compound, space group, functional, bulk modulus [GPa]
Pd2BiO4, I41/a, r2SCAN+rVV10, 164